{"compound": "orthorhombic NbTi3N4", "space_group": "Pmmm", "method": "PBEsol", "remark": "without LO-TO splitting", "highest optical phonon frequency at Γ [cm⁻¹]": 607}
{"compound": "orthorhombic SnSi3CGe3", "space_group": "Amm2", "method": "PBEsol", "frequency of the lowest Γ-point optical mode (negative values denote imaginary frequencies) [cm⁻¹]": 56.20}
{"compound": "tetragonal Ir3Ga2Al", "space_group": "P4/mmm", "system": "+0.75% (001) biaxial strain", "method": "r2SCAN", "V/N [Å³/atom]": 13.8}
{"compound": "orthorhombic Na2AgCl3", "space_group": "Immm", "system": "-1% (001) biaxial strain", "method": "r2SCAN+rVV10", "V/N [Å³/atom]": 21.1}
{"compound": "YZr2NbO8", "space_group": "I-4", "system": "on the lattice of LaZr2NbO8", "method": "r2SCANh", "calculated bandgap energy [eV]": 4.72}
{"compound": "cubic TaMn4Ru", "space_group": "F-43m", "system": "-2% (111) biaxial strain", "method": "HSE06", "DOS within ~0.2 eV of E_F [states/eV per atom]": 0.478, "strain energy [meV per atom]": 16.04, "average in-plane stress (σ_xx + σ_yy)/2 (tensile > 0) [GPa]": -10.87}
{"compound": "tetragonal CaPtSiGe2", "space_group": "I4mm", "method": "LDA", "V/N [Å³/atom]": 18.5}
{"compound": "tetragonal CaZrIr2", "space_group": "P4/mmm", "system": "-1.5% (001) biaxial strain", "method": "HSE06", "calculated bandgap energy [eV]": 0.00}
{"compound": "hexagonal TiAgSn", "space_group": "P63/mmc", "method": "HSE06", "DOS within ~0.2 eV of E_F [states/eV per atom]": 0.558}
{"compound": "tetragonal SrRh2SiAs", "space_group": "I4mm", "method": "PBEsol", "remark": "without LO-TO splitting", "highest optical phonon frequency at Γ [cm⁻¹]": 340}
{"compound": "tetragonal Sr3AsIBr2", "space_group": "P4/mmm", "method": "HSEsol", "elastic stiffness constant C13 [GPa]": 9.15, "elastic stiffness constant C33 [GPa]": 83.70, "elastic stiffness constant C44 [GPa]": 13.72, "Poisson's ratio from the Hill-averaged bulk and shear moduli": 0.243, "aggregate compressional wave velocity V_P [km s⁻¹]": 3.737, "transverse wave speed c_T in a polycrystalline solid [km s⁻¹]": 2.176}
{"compound": "monoclinic TaAu5", "space_group": "C2/m", "method": "r2SCAN", "⟨d⟩ from the Au site to its 12 NNs [Å]": 2.957}